DFT results

O-vacancy defect near the Hf$_{0.5}$Zr$_{0.5}$O$_{2}$(100) (orthorhombic)/Al$_{2}$O$_{3}$ (amorphous) interface, interface 2, depth 3.9 Å into a-Al$_{2}$O$_{3}$, 3 aluminum neighbors by TASK (remark: one site in one model; a metastable level in HSE06; a nearby site is lower; a lower state of another sort isn't counted; includes a wider rearrangement of the stack; not converged with the cell's size; a lower structure may be missing; the same calculation in HSE06 missed its lab check) → E(+2/+1) − E$_{v}$, orthorhombic Hf$_{0.5}$Zr$_{0.5}$O$_{2}$ 4.26 eV
Hf_Si defect near the orthorhombic Hf$_{0.5}$Zr$_{0.5}$O$_{2}$(100)/amorphous SiO$_{2}$ interface, interface 2, depth 2.1 Å into a-SiO$_{2}$, 4 oxygen neighbors by HSE06 (remark: one site in one model; includes a wider rearrangement of the stack; involves a charge at which the stack's own anions bond to each other; not converged with the cell's size; its depth differs with its charge; this method missed its lab check) → E(+4/+2) − E$_{v}$, orthorhombic Hf$_{0.5}$Zr$_{0.5}$O$_{2}$ 1.47 eV, (+4/+2) defect level below E$_{C}$ of o-Hf$_{0.5}$Zr$_{0.5}$O$_{2}$ 4.10 eV, Fermi level above the amorphous SiO$_{2}$ VBM at which charge states +4 and +2 have equal formation energy 1.97 eV, trap level (+4/+2) below E$_{C}$ of a-SiO$_{2}$ 5.50 eV, E(+2/0) − E$_{v}$, orthorhombic Hf$_{0.5}$Zr$_{0.5}$O$_{2}$ 1.76 eV, (+2/0) defect level below E$_{C}$ of o-Hf$_{0.5}$Zr$_{0.5}$O$_{2}$ 3.80 eV